Computed values

Compound	Symmetry	System	Method	Remark	Result
stannite copper cadmium tin sulfide	-	XPS Sn 3d signal, reference: white tin, in space group 141	r²SCAN	-	binding energy below the valence band edge 486.30 eV; core-level shift 1.40 eV; initial-state shift 0.73 eV; final-state part of the XPS binding energy shift 0.66 eV
strontium magnesium tantalate	P-3m1	hole transport	r2SCAN + SOC	-	S (900 K, doping 1e+18 cm⁻³) 835 uV/K; S (900 K, doping 1e+19 cm⁻³) 637 uV/K; S (900 K, doping 1e+20 cm⁻³) 438 uV/K; S (900 K, doping 1e+21 cm⁻³) 240 uV/K
CuErBaS3	Cmcm	hole transport	r2SCAN + SOC	-	S (600 K, doping 1e+18 cm⁻³) 642 uV/K; S (600 K, doping 1e+19 cm⁻³) 444 uV/K; S (600 K, doping 1e+20 cm⁻³) 259 uV/K; S (600 K, doping 1e+21 cm⁻³) 115 uV/K
AlGaZnHf	Pmmm	-	r²SCAN	-	plasma frequency along the a axis 6.2 eV; ħω_p,b 5.9 eV; ħω_p,c 5.9 eV
Zn4Be3Si3O12S	P-43n	-	r²SCAN	signs depend on the cell's orientation	piezoelectric matrix element d14 (strain-charge form) 1.0 pC/N
double perovskite OsZnBa2O6	-	-	r²SCAN	-	nearest-neighbour bond length d(Os–O) 1.93 Å; nearest-neighbour bond length d(Zn–O) 2.11 Å; nearest-neighbour bond length d(Ba–O) 2.86 Å
NaGeSbO5	C2/c	at 600 K	r²SCAN	-	frequency ω at which the normalized cumulative κ_L reaches 50% 64 cm-1; frequency ω at which the normalized cumulative κ_L reaches 90% 347 cm-1
La2OS2	Pnma	at 600 K	r²SCAN	-	median mean free path Λ of thermal energy carriers 13 nm; median group velocity of heat-carrying phonons 2.2 km/s; median phonon lifetime (heat-carrying modes) 5.7 ps